RuLuNaH6 in No. 216 by HLE16 → calculated direct band gap 2.927 eV
AlGa4As3N2 in No. 5, under 12 GPa pressure by HISS → calculated direct band gap 1.984 eV